Within r2SCAN, MnCu₃ [No. 221] is found to have a net magnetization of 0.00 μB/atom.
Within r2SCAN, Co₅Al₄Ge [No. 123] (remark: the magnetic order is undecided) is found to have a net magnetization of 0.00 μB/atom.
Within r2SCAN, NaBa3SbO6 [R-3c] is found to have a net magnetization of 0.00 μB/atom.
Within r2SCAN, AcNiGa3 [I4mm] is found to have a net magnetization of 0.00 μB/atom.
Within r2SCAN, LuNi₅ [No. 191] is found to have a net magnetization of 0.33 μB/atom.
Within r2SCAN, CdIn₂SiAs₄ [No. 82] is found to have a net magnetization of 0.00 μB/atom.
Within r2SCAN, Cs₃Au₃As₂ [No. 166] is found to have a net magnetization of 0.00 μB/atom.
Within r2SCAN, CsCl-type LiTl is found to have a net magnetization of 0.00 μB/atom.
Within r2SCAN, GdNi₂Ga [No. 51] (remark: the magnetic order is undecided) is found to have a net magnetization of 0.00 μB/atom.
Within HSE06+D3, InGaSeS₂ [No. 36] is found to have a net magnetization of 0.00 μB/atom.
Within PBEsol, Ti₃Co₂Ga₃ [No. 193] is found to have a net magnetization of 0.00 μB/atom.
cubic SrVO₃ was studied in r²SCAN+U, where its net magnetization equals 0.20 μB/atom.
BeB2C2 [Pmmn] was studied in r2SCAN, where its net magnetization equals 0.00 μB/atom.
Within r²SCANh, YInS3 [P21/m] is found to have a net magnetization of 0.00 μB/atom.
MnZnSb [No. 11] was studied in r2SCAN, where its net magnetization equals 0.00 μB/atom.
MoRu2 [Cmcm] was studied in r2SCAN, where its net magnetization equals 0.00 μB/atom.